Computed values

Calculations on C incorporated on the O sublattice in alpha-quartz SiO2 in #154 (charge +1, spin 1/2, about C1 symmetry, nucleus: Si with 4 O at 1.59 to 1.67 Å, 2.84 Å from the atom with the most spin) with DD-PBE0 on HSE06 geometries (remark: this charge is never the stable one; the isotropic part lacks core polarization) yield an isotropic ²⁹Si hyperfine parameter A_iso of 4.96 MHz and a ²⁹Si dipolar hyperfine coupling T (A∥ = a_iso + 2T) of 0.64 MHz.
Calculations on a vacancy of O next to a vacancy of Si in Si2N2O in Cmc21 (charge 0, spin 1, about C1 symmetry, nucleus: Si with 1 O at 1.63 Å and 3 N at 1.69 to 1.74 Å, 1.69 Å from the atom with the most spin, the higher in isotropic coupling's size of 2 such) with PBEsol on HSE06 geometries (remark: the ground state is unsure; the isotropic part lacks core polarization) yield an isotropic ²⁹Si hyperfine parameter A_iso of 11.7 MHz and a ²⁹Si dipolar hyperfine coupling T (A∥ = a_iso + 2T) of -0.99 MHz.
With PBEsol on HSE06 geometries, we obtain for Be on a lattice site in diamond cubic Si (charge -1, spin 1/2, about C3v symmetry, nucleus: Si with 4 Si at 2.36 to 2.37 Å, 3.93 Å from the atom with the most spin, mean of 3 alike) (remark: probably depends on the cell's size; the isotropic part lacks core polarization) an isotropic ²⁹Si hyperfine parameter A_iso of -5.84 MHz and a ²⁹Si dipolar hyperfine coupling T (A∥ = a_iso + 2T) of -3.19 MHz.
With DD-PBE0 on HSE06 geometries, we obtain for Sb on N's site in beta-Si3N4 in P63/m (charge +1, spin 1/2, on the N site with 3 Si at a mean 1.74 Å, about Cs symmetry, nucleus: Si with 4 N at 1.68 to 1.96 Å, 2.61 Å from the atom with the most spin) (remark: this charge is never the stable one; the isotropic part lacks core polarization) an isotropic ²⁹Si hyperfine parameter A_iso of -3.64 MHz and a ²⁹Si dipolar hyperfine coupling T (A∥ = a_iso + 2T) of -12.1 MHz.
Calculations on a Si vacancy in 4H-SiC (4H polytype, charge -1, spin 3/2, on the hexagonal site of Si, about C3v symmetry, nucleus: Si with 4 C at 1.83 to 1.91 Å, 1.83 Å from the atom with the most spin, mean of 9 alike) with PBEsol on HSE06 geometries (remark: the isotropic part lacks core polarization) yield an isotropic ²⁹Si hyperfine parameter A_iso of 6.65 MHz and a ²⁹Si dipolar hyperfine coupling T (A∥ = a_iso + 2T) of -0.23 MHz.
Calculations on a germanium–silicon divacancy in zinc blende Si0.5Ge0.5 in #216 (an ordered alloy, charge -2, spin 1, about Cs symmetry, nucleus: Si with 4 Ge at 2.40 to 2.42 Å, 2.42 Å from the atom with the most spin, mean of 2 alike) with HSE06 (remark: the isotropic part lacks core polarization) yield an isotropic ²⁹Si hyperfine parameter A_iso of -10.9 MHz and a ²⁹Si dipolar hyperfine coupling T (A∥ = a_iso + 2T) of -2.62 MHz.